According to DFT (PBEsol), La-doped wurtzite Ga₀.₇₅Sc₀.₂₅N with La on 4.17% of cation sites (stress-free, one quasi-random Ga34Sc12La2N48 cell) (remark: not checked against measurements) has a piezoelectrically stiffened longitudinal sound velocity along the c axis of 6.87 km/s.